{"formula": "intermetallic RuNi₄Al₅", "sg": "P3m1", "case": "at 2 GPa", "xc": "r2SCAN+rVV10", "average DOS within approximately ±0.2 eV of the Fermi level [states/eV per atom]": 0.624}
{"formula": "intermetallic NiIrCu₆", "sg": "P4/mmm", "case": "+2% biaxial strain in the (001) plane", "xc": "DFT-LDA", "average DOS within approximately ±0.2 eV of the Fermi level [states/eV per atom]": 0.652}
{"formula": "Cu₂SiTe₃", "sg": "Imm2", "xc": "r2SCAN+SOC", "average DOS within approximately ±0.2 eV of the Fermi level [states/eV per atom]": 0.117}
{"formula": "HgPbSTe", "sg": "R3m", "case": "at 0.5 GPa", "xc": "optPBE-vdW", "average DOS within approximately ±0.2 eV of the Fermi level [states/eV per atom]": 0.245}
{"formula": "ordered Si₀.₅Ge₀.₁Sn₀.₄", "sg": "R3m", "case": "+1% biaxial strain in the (10-10) plane", "xc": "DFT (PBEsol)", "average DOS within approximately ±0.2 eV of the Fermi level [states/eV per atom]": 0.027, "strain energy [meV atom⁻¹]": 2.009, "mean biaxial stress (tension positive) [GPa]": 1.295}
{"formula": "URhSn5", "sg": "P4/mmm", "xc": "DFT-LDA", "average DOS within approximately ±0.2 eV of the Fermi level [states/eV per atom]": 1.485, "spin polarisation of the electronic states near the Fermi level [%]": 53.67, "maximum site-projected spin moment [Bohr magnetons]": 1.977}
{"formula": "intermetallic Fe₃Zn", "sg": "R3̄m", "xc": "DFT (r2SCAN)", "average DOS within approximately ±0.2 eV of the Fermi level [states/eV per atom]": 0.744, "average Fermi velocity [10⁵ m/s]": 3.129, "spin polarisation of the electronic states near the Fermi level [%]": -59.74, "maximum site-projected spin moment [Bohr magnetons]": 2.588}
{"formula": "intermetallic TaWCo₆", "sg": "I4mm", "xc": "GAM", "average DOS within approximately ±0.2 eV of the Fermi level [states/eV per atom]": 1.310}
{"formula": "CsTcF₆ (cesium technetium fluoride)", "sg": "R3̄m", "case": "+1.5% biaxial strain in the (0001) plane", "xc": "DFT (r2SCAN)", "remark": "doubtful: the average over energy may be far from the value at the Fermi level itself, and can even change the other way", "average DOS within approximately ±0.2 eV of the Fermi level [states/eV per atom]": 1.959}
{"formula": "Ti₃Te₄ (titanium telluride)", "sg": "C2/m", "xc": "DFT-LDA", "average DOS within approximately ±0.2 eV of the Fermi level [states/eV per atom]": 0.964}
{"formula": "Cd2PbSiAs4", "sg": "I-42m", "xc": "r2SCAN+rVV10", "average DOS within approximately ±0.2 eV of the Fermi level [states/eV per atom]": 0.177}
{"formula": "Y₂Ni₄AlSi₃ (yttrium nickel aluminum silicide)", "sg": "P4̄m2", "case": "-0.8% biaxial strain in the (001) plane", "xc": "DFT (r2SCAN)", "remark": "doubtful", "average DOS within approximately ±0.2 eV of the Fermi level [states/eV per atom]": 0.516}
{"formula": "CrRb₂Cl₂Br₂", "sg": "I4/mmm", "xc": "r2SCAN+SOC", "average DOS within approximately ±0.2 eV of the Fermi level [states/eV per atom]": 0.140, "maximum site-projected spin moment [Bohr magnetons]": 3.802, "largest orbital moment magnitude on any atom [Bohr magnetons]": 0.015}
{"formula": "intermetallic Pd₇Pb", "sg": "Fm3̄m", "xc": "r2SCAN+rVV10", "average DOS within approximately ±0.2 eV of the Fermi level [states/eV per atom]": 1.187}
{"formula": "CrCs₂ClBr₅", "sg": "I4mm", "case": "+1.2% biaxial strain in the (001) plane", "xc": "DFT (PBEsol)", "average DOS within approximately ±0.2 eV of the Fermi level [states/eV per atom]": 1.077, "spin polarisation of the electronic states near the Fermi level [%]": 73.80, "maximum site-projected spin moment [Bohr magnetons]": 2.094, "strain energy [meV atom⁻¹]": 0.467, "mean biaxial stress (tension positive) [GPa]": 0.121}
{"formula": "HfTa₂CrC₃ (hafnium tantalum chromium carbide)", "sg": "R3m", "xc": "DFT (PBEsol)", "average DOS within approximately ±0.2 eV of the Fermi level [states/eV per atom]": 0.673}
{"formula": "Hf₄C₂AsS", "sg": "P6̄m2", "xc": "MS-PBEl", "average DOS within approximately ±0.2 eV of the Fermi level [states/eV per atom]": 0.314}
{"formula": "intermetallic HfAuCu₄", "sg": "F4̄3m", "xc": "rev-vdW-DF2", "average DOS within approximately ±0.2 eV of the Fermi level [states/eV per atom]": 0.510}
{"formula": "intermetallic ZrNbGa₄", "sg": "P6/mmm", "xc": "HSE12", "average DOS within approximately ±0.2 eV of the Fermi level [states/eV per atom]": 0.713}
{"formula": "GaAlZn₂Au₄La₂", "sg": "C222", "case": "+1.8% shear strain between [100] and [010]", "xc": "DFT (r2SCAN)", "remark": "doubtful: the k-mesh, or the interpolation on it, may be too coarse", "average DOS within approximately ±0.2 eV of the Fermi level [states/eV per atom]": 0.606}
{"formula": "OsCl2F6", "sg": "R-3", "xc": "r2SCAN+D3(BJ)", "remark": "doubtful: the average over energy may be far from the value at the Fermi level itself, and can even change the other way", "average DOS within approximately ±0.2 eV of the Fermi level [states/eV per atom]": 0.792}
{"formula": "TiAu2Ag6", "sg": "P-1", "case": "on the lattice of MnAu2Ag6", "xc": "hybrid DFT (HSE06)", "average DOS within approximately ±0.2 eV of the Fermi level [states/eV per atom]": 0.364}
{"formula": "CoAsS", "sg": "P2/m", "xc": "DFT (r2SCAN)", "average DOS within approximately ±0.2 eV of the Fermi level [states/eV per atom]": 0.461, "E − E(Pca21) [meV atom⁻¹]": 138.5}
{"formula": "Zr6IrSb2", "sg": "P-62m", "xc": "MS-PBEl", "average DOS within approximately ±0.2 eV of the Fermi level [states/eV per atom]": 0.744}
{"formula": "intermetallic CoCuAl₆", "sg": "P6̄m2", "xc": "SCAN", "remark": "doubtful", "average DOS within approximately ±0.2 eV of the Fermi level [states/eV per atom]": 0.364}
{"formula": "ordered TiIn₀.₈Al₀.₂", "sg": "P4/mmm", "xc": "hybrid DFT (HSE06)", "average DOS within approximately ±0.2 eV of the Fermi level [states/eV per atom]": 0.417}
{"formula": "intermetallic BaSrIrMg", "sg": "R3m", "case": "-1.2% biaxial strain in the (0001) plane", "xc": "vdW-DF2", "average DOS within approximately ±0.2 eV of the Fermi level [states/eV per atom]": 0.722}
{"formula": "intermetallic NbW", "sg": "Amm2", "case": "+1.6% uniaxial strain along [001]", "xc": "DFT (PBEsol)", "average DOS within approximately ±0.2 eV of the Fermi level [states/eV per atom]": 0.613, "strain energy [meV atom⁻¹]": 2.350, "longitudinal stress in uniaxial tension (+) or compression (−) [GPa]": 3.001}
{"formula": "intermetallic CuCo", "sg": "Pmma", "xc": "r2SCAN+SOC", "average DOS within approximately ±0.2 eV of the Fermi level [states/eV per atom]": 0.612, "maximum site-projected spin moment [Bohr magnetons]": 1.893, "largest orbital moment magnitude on any atom [Bohr magnetons]": 0.072}
{"formula": "MgNi5Sn", "sg": "P4/mmm", "xc": "DFT (PBEsol)", "average DOS within approximately ±0.2 eV of the Fermi level [states/eV per atom]": 1.233, "Hill-averaged shear modulus GH [GPa]": 43.82, "E_VRH [GPa]": 119.5, "elastic tensor component C11 [GPa]": 162.3, "elastic tensor component C12 [GPa]": 146.1, "elastic tensor component C13 [GPa]": 121.4}
{"formula": "WMo2Ru2", "sg": "I4mm", "xc": "v2-sregTM", "average DOS within approximately ±0.2 eV of the Fermi level [states/eV per atom]": 0.943}
{"formula": "Sc5Ag4Sn", "sg": "P4/mmm", "case": "on the lattice of Sc5Ag4Al", "xc": "DFT (PBEsol)", "remark": "doubtful: the average over energy may be far from the value at the Fermi level itself, and can even change the other way", "average DOS within approximately ±0.2 eV of the Fermi level [states/eV per atom]": 0.890}